First-principles data

r2SCAN run on Ca-Pb compound CaPb3 [Pm-3m], (110) surface, terminated by half a plane of Pb, with CaPb beneath finished: direction-averaged surface stress (tensile positive) = 0.6 N/m
HSE06 run on Lu0.25Gd0.75TaO4 [P2/c], randomly mixed alloy finished: computed energy gap = 5.69 eV
r2SCAN+rVV10 with HSE06 band edges run on GaTeF [Pm], Co on Ga's site, site 1b at 0.14 0.5 0.52 finished: donor level (+1/0) above Ev = 0.30 eV, donor level (+1/0) below Ec = 2.58 eV, acceptor level (0/−1) above Ev = 0.67 eV, acceptor level (0/−1) below Ec = 2.21 eV, double acceptor level (−1/−2) above Ev = 2.77 eV, double acceptor level (−1/−2) below Ec = 0.11 eV
r2SCAN with HSE06 band edges run on cadmium zinc sulfide CdZnS2 [P-4m2], S(Cd) defect, in the growth that favours it most (remark: further charges may be stable) finished: formation energy at the VBM for charge state +3 = 1.50 eV, formation energy at the VBM for charge state +2 = 1.10 eV, formation energy at the VBM for charge state +1 = 1.13 eV, formation energy at the VBM for charge state 0 = 1.80 eV, formation energy at the VBM for charge state -1 = 3.86 eV, formation energy at the VBM for charge state -2 = 5.80 eV
r2SCAN with HSE06 band edges run on ZnYPO [R-3m], Al(Zn) defect finished: no-phonon line energy for hole trapping by the defect in charge state 0 = 1.81 eV, reorganization energy for hole capture by the q = 0 defect = 0.57 eV, mean phonon energy ħω for hole capture at q = 0 = 50 meV, Huang–Rhys factor S (lower bound, hole capture, q = 0) = 11.5, crossing-point barrier for nonradiative multiphonon hole capture by the center in charge state 0 = 0.67 eV, luminescence band maximum for radiative capture of a hole by the defect with charge 0 = 1.24 eV
r2SCAN+rVV10 with HSE06 band edges run on Ge2TeSe [R3m], F(Se) defect, in the growth that favours it most finished: formation energy (EF = Eg/2) = 1.33 eV
PBE0 run on beta-Ga2O3 [C2/m], F on O's site next to interstitial O (remark: the host may rearrange around F_O–O_i(+1); F_O–O_i(-1) has rearranged away from the named sites) finished: transition level (+1/−1) above Ev = 2.35 eV
r2SCAN+rVV10 with HSE06 band edges run on tantalum palladium sulfide Ta2PdS6 [C2/m], V(Ta) defect, in the growth that favours it most finished: formation energy (EF = Eg/2) = 3.00 eV
r2SCAN run on ZnLaSbO [P4/nmm], neutral V(O) defect, O-rich finished: formation energy = 6.05 eV
HSE06 run on ZnTe, C migration by the interstitial mechanism, zinc-blende, charge 0 (remark: this method missed its lab check) finished: migration energy Em for 3D transport = 0.96 eV
r2SCAN+rVV10 run on CdAg2GeTe2Se2 [C2], electron trapped by its own lattice distortion (remark: no self-trapped carrier was found) finished: self-trapping energy = 0.00 eV
r2SCAN+rVV10 run on Sn2Mg2AsP3 [C2], (100) surface, terminated by half a plane of AsP, with MgSn beneath finished: mean E_surf = 0.93 J/m², energy of filled surface states above the top of the valence band = 0.47 eV, energy of the lowest unoccupied surface state below the CBM = 0.52 eV, half the trace of the mean surface stress tensor (tensile positive) = 1.1 N/m
HSE06 run on MnGa2O4 [Fd-3m], (110) surface, ending in half a plane of Ga over O, from the bulk band edges finished: E_vac − E_VBM = 6.61 eV
r2SCAN with HSE06 band edges run on Ag2HgSiS4 [I-42m], S vacancy, in the growth that favours it most finished: formation energy at the VBM for charge state +2 = 0.33 eV, formation energy at the VBM for charge state +1 = 1.46 eV, formation energy at the VBM for charge state 0 = 1.50 eV
r2SCAN run on thorium osmium boride ThOs2B2 [Fddd], (111) surface, Th-terminated, with B beneath finished: outward displacement of the outermost Th atoms relative to the slab centre = -0.13 Å
r2SCAN+rVV10 with HSE06 band edges run on actinium chloride AcCl3 [P6_3/m], S(Cl) defect finished: E_ZPL (electron capture, initial charge 0) = 3.82 eV, Franck–Condon shift for electron capture at charge 0 = 0.98 eV, average phonon energy ⟨ħω⟩ for electron trapping at a defect of charge 0 = 18 meV, lower-bound estimate of the Huang–Rhys parameter S for electron trapping in charge state 0 = 52.8, classical electron capture barrier ΔEb (initial charge 0) = 2.07 eV, peak emission energy Eem for electron capture at charge 0 (if radiative) = 2.84 eV